DFT results

[Stillinger-Weber (force field)] Hg2Zn4S3Se3 (space group P3m1): C44 = 25.29 GPa, Poisson's ratio (Voigt–Reuss–Hill average) = 0.330, vL (polycrystal) = 4.302 km/s, aggregate shear-wave velocity VS = 2.168 km/s, elastic Debye temperature θD = 254.4 K
[DFT-PBEsol] MgCd₂Be₂Te₅ (space group I4̄m2), strained +2.25% in shear between [001] and [110]: elastic strain energy = 0.964 meV atom⁻¹, shear stress = 0.477 GPa